{"compound": "CsCl-type VRu", "system": "under uniaxial strain of +2.4% in the [111] direction", "method": "HSE", "density of states within about 0.2 eV of the Fermi level [states/eV per atom]": 1.187, "mean Fermi velocity [10⁵ m/s]": 4.012, "energy relative to the unstrained cell [meV/atom]": 3.033, "uniaxial stress, positive in tension [GPa]": 4.323}
{"compound": "hcp titanium", "system": "+4.5% shear, axes [0001] and [11-20]", "method": "GGA-PBEsol", "remark": "doubtful: the average over energy may be far from the value at the Fermi level itself, and can even change the other way", "density of states within about 0.2 eV of the Fermi level [states/eV per atom]": 1.144}
{"compound": "Cd2LaPt", "space_group": "Cmcm", "method": "r²SCAN", "density of states within about 0.2 eV of the Fermi level [states/eV per atom]": 0.393}
{"compound": "IrCo3Al4", "space_group": "P4/mmm", "method": "r²SCAN", "density of states within about 0.2 eV of the Fermi level [states/eV per atom]": 0.443, "shear modulus (Hill average) [GPa]": 133.5, "Young's modulus (Hill average) [GPa]": 330.8, "elastic constant C11 [GPa]": 348.6, "elastic constant C12 [GPa]": 152.8, "elastic constant C13 [GPa]": 131.4}
{"compound": "TiSi3VC5", "space_group": "P3m1", "method": "GAM", "density of states within about 0.2 eV of the Fermi level [states/eV per atom]": 0.348}
{"compound": "B2 TaRu", "space_group": "Pm-3m", "system": "under 3 GPa", "method": "LDA (VWN)", "density of states within about 0.2 eV of the Fermi level [states/eV per atom]": 1.552, "mean Fermi velocity [10⁵ m/s]": 3.461}
{"compound": "Co5Ni3Cu2", "space_group": "Amm2", "method": "HISS", "density of states within about 0.2 eV of the Fermi level [states/eV per atom]": 0.265, "spin polarisation near the Fermi level [%]": -29.69, "largest spin moment on one atom [μB]": 2.217}
{"compound": "SnReTe4", "space_group": "C2/m", "method": "GGA-PBEsol", "density of states within about 0.2 eV of the Fermi level [states/eV per atom]": 0.666, "spin polarisation near the Fermi level [%]": -0.56, "largest spin moment on one atom [μB]": 0.970}